Calculated properties

compound, symmetry, system, method, remark, result
cubic RhSi, #198, "(1 0 0) surface, B20 structure, 18.7 Å slab, relaxed in the 1×1 cell, cut between atomic planes 1.43 Å apart, with Rh and Si outermost on both sides, for the Si atom 0.68 Å below the outermost atom", DFT-r2SCAN, -, vertical shift from the bulk lattice site (positive towards the vacuum) 0.08 Å; lateral displacement relative to the bulk-terminated position 0.06 Å; Bader effective charge Q 0.77 e; d_min(Si-Rh) 2.43 Å
cubic BaF2, #225, "(1 0 0) surface, fluorite-type structure, 15.5 Å slab, relaxed in the 1×1 cell, a cut that shares one atomic plane's atoms between the two sides, with F outermost on both sides, for the F atom 2.43 Å below the outermost atom", DFT-r2SCAN, -, vertical shift from the bulk lattice site (positive towards the vacuum) 0.11 Å; lateral displacement relative to the bulk-terminated position 0.06 Å; Bader effective charge Q -0.85 e; d_min(F-Ba) 2.578 Å
hexagonal BeO, #186, "(10-10) surface, wurtzite (B4), 18.7 Å slab model, geometry optimized in the 1×1 surface cell, cleavage between layers separated by 1.56 Å, Be and O in each of the two surface layers, O lying 0.64 Å deeper than the outermost atom", DFT-r2SCAN, -, vertical shift from the bulk lattice site (positive towards the vacuum) 0.09 Å; lateral displacement relative to the bulk-terminated position 0.37 Å; Bader effective charge Q -1.74 e; d_min(O-Be) 1.564 Å
hexagonal Co, #194, "[0001] step on the (10-10) surface, 11-fold coordinated Co atom (cutoff 2.92 Å) on the unreconstructed (3-1-20) vicinal surface, monolayer-high steps, 6.1 Å wide terraces with closely spaced top two planes, edge termination second lowest in PBEsol energy, with 5-fold coordinated Co as its least coordinated atom", DFT-PBEsol, -, "displacement u⊥ from the bulk lattice site (normal to the vicinal plane, positive outwards) 0.07 Å; mean bond-length relaxation (d − d_bulk)/d_bulk 0.2 %; centroid of the occupied d-projected DOS with respect to EF -2.20 eV; on-site magnetic moment m 1.67 μB"
tetragonal TiO2, #136, "(1 0 1) surface, rutile-type structure, 17.4 Å slab, relaxed in the 1×1 cell, cut between atomic planes 0.97 Å apart, with O outermost on both sides, on one of the slab's two faces, for the outermost O atom", DFT-r2SCAN, may depend on the slab's thickness, "outward relaxation from the bulk position (lower of 2 distinct values) -0.04 Å; outward displacement from the bulk site, higher of its 2 distinct values -0.03 Å; lateral displacement from the bulk site, lower of 2 distinct values 0.09 Å; in-plane displacement from the bulk position, larger of its 2 distinct values 0.10 Å; Bader effective charge Q -1.10 e; d_min(O-Ti) 1.8 Å"
orthorhombic Mo2C, #60, "(0 1 0) surface, ζ-Fe2N-type structure, axes a < c < b, 18.2 Å slab, relaxed in the 1×1 cell, cut between atomic planes 1.54 Å apart, with Mo and C outermost on both sides, for the outermost C atom", DFT-r2SCAN, r2SCAN probably overstates the clean faces' magnetism, vertical shift from the bulk lattice site (positive towards the vacuum) 0.06 Å; lateral displacement relative to the bulk-terminated position 0.00 Å; Bader effective charge Q -1.27 e; d_min(C-Mo) 2.031 Å
cubic W, #229, "kink in a step parallel to the [001] direction on the (110) facet, unreconstructed, from vicinal (14 7 -1), kink spacing 11.0 Å, terrace width 6.7 Å, averaged over W atoms with coordination number 10 (cutoff 3.28 Å)", DFT-PBEsol, -, "displacement u⊥ from the bulk lattice site (normal to the vicinal plane, positive outwards) -0.06 Å; mean bond-length relaxation (d − d_bulk)/d_bulk -1.6 %; centroid of the occupied d-projected DOS with respect to EF -2.58 eV"